First-principles data

compound & symmetry & system & functional & formation energy from the elements [eV atom⁻¹] \\
\hline
Ru$_3$IrTe$_8$ & No. 62 & - & r²SCAN & -0.38 \\
Hf$_3$Ti$_3$C$_2$N$_3$ & No. 8 & - & r²SCAN & -1.48 \\
Y7Ir6 & I4/mmm & no spin & r²SCAN & -0.82 \\
Ca2Y2HfSi3O13 & P-1 & - & r²SCAN+rVV10 & -3.55 \\
Sr7GdMn8Se8O48 & P1 & - & r²SCAN+U & -1.85 \\
pirquitasite (silver zinc tin sulfide) & No. 82 & - & r²SCAN & -0.50 \\
Li2Ti6O13 & C2/m & - & r²SCAN & -3.17 \\
LuZnBe(PO$_4$)F$_4$ & No. 51 & - & r²SCAN & -3.12 \\
Zr$_7$Sn$_2$N$_6$ & No. 164 & - & r²SCAN & -1.55 \\
Ti$_3$Pd$_2$AuBN$_2$ & No. 10 & - & r²SCAN & -1.13 \\
Gd$_3$CuO$_6$ & No. 2 & - & r²SCAN & -2.97 \\
NaBS2 & I-42d & - & r²SCAN & -0.84 \\
CsNa$_2$ & No. 227 & - & r²SCAN & 0.01 \\
W2Si & P4/mmm & - & r²SCAN & -0.16 \\
CoNi3Pt2 & P2/m & - & r²SCAN & -0.09 \\
Hf$_2$RuAu & No. 129 & - & r²SCAN & -0.60 \\